Computed values

| Compound | Case | Theory | Remark | Result |
|---|---|---|---|---|
| interstitial O near SiO2 on polar Al0.25Ga0.75N faces | 0.5 Å into the amorphous SiO2 from interface 2, the N face, (000-1), of Al0.25Ga0.75N against SiO2, bonded to 2 Si at charge 0, bonded to 1 Ga + 1 Si at charge -2, Fermi level at the VBM of Al0.25Ga0.75N, against O2 molecules | r2SCAN | one site in one model; not converged with the cell's size; an unsure charge correction; its depth differs with its charge; not checked against measurements | ΔHf (q = -2) 3.23 eV |
| N on O's site near the interface of amorphous SiO2 on amorphous InGaZnO4 | 0.3 Å into the amorphous SiO2 from interface 1, at a site bonded to 1 In + 1 Si + 1 Zn, Fermi level at the VBM of amorphous InGaZnO4, against N2 molecules and O2 molecules | r2SCAN | one site in one model; a nearby site is lower; a lower state of another sort isn't counted; includes a wider rearrangement of the stack; not converged with the cell's size; an unsure charge correction; its depth differs with its charge; not checked against measurements | ΔHf (q = +4) 1.77 eV |